Simulation summary

[TASK on r2SCAN geometries] 4H polytype of SiC (P6₃mc) in which indium occupies 0.781% of the carbon sites (3.8×10²⁰ dopants per cm³), periodic supercell, dopant charge state q = 0, h site next to 4 Si, undoped r2SCAN cell parameters, site point group 3m, SOC not included (remark: not checked against measurements; another form is close in energy, and other methods may prefer it): theoretical first moment of the lowest minority-spin in-gap impurity band above the VBM = 1.24 eV, theoretical lower band edge of the lowest impurity band in the minority-spin channel inside the gap, above the valence-band top = 1.21 eV, theoretical top of the lowest minority-spin impurity band in the gap above the valence band edge = 1.26 eV, filling fraction of the lowest-lying minority-spin impurity band within the gap = 100 %, PDOS weight on In of the lowest minority-spin in-gap impurity state = 31 %, site-projected weight on the neighbors of In (lowest in-gap impurity band, minority spin) = 26 %
[HSE06 on r2SCAN geometries] heavily Tl-doped 4H-SiC (P6_3mc) with 2.78% substitution on the C sublattice (1.3×10²¹ cm⁻³), periodic supercell, dopant charge state q = 0, h site next to 4 Si, undoped r2SCAN cell parameters, site point group 3m, SOC not included (remark: not checked against measurements; another form is close in energy, and other methods may prefer it): theoretical first moment of the lowest minority-spin in-gap impurity band above the VBM = 1.43 eV, theoretical lower band edge of the lowest impurity band in the minority-spin channel inside the gap, above the valence-band top = 1.28 eV, theoretical top of the lowest minority-spin impurity band in the gap above the valence band edge = 1.46 eV, filling fraction of the lowest-lying minority-spin impurity band within the gap = 100 %, PDOS weight on Tl of the lowest minority-spin in-gap impurity state = 31 %, site-projected weight on the neighbors of Tl (lowest in-gap impurity band, minority spin) = 26 %
[LAK on r2SCAN geometries] cubic SiC (3C, F-43m) with 6.25% of the carbon atoms replaced by zinc (3.0×10²¹ cm⁻³), neutral dopants arranged periodically, fixed undoped r2SCAN cell, without spin-orbit interaction (remark: not checked against measurements; the valence band edge is ill-defined): theoretical first moment of the lowest minority-spin in-gap impurity band above the VBM = 1.75 eV, theoretical lower band edge of the lowest impurity band in the minority-spin channel inside the gap, above the valence-band top = 1.57 eV, theoretical top of the lowest minority-spin impurity band in the gap above the valence band edge = 2.19 eV, filling fraction of the lowest-lying minority-spin impurity band within the gap = 84 %, PDOS weight on Zn of the lowest minority-spin in-gap impurity state = 28 %, site-projected weight on the neighbors of Zn (lowest in-gap impurity band, minority spin) = 32 %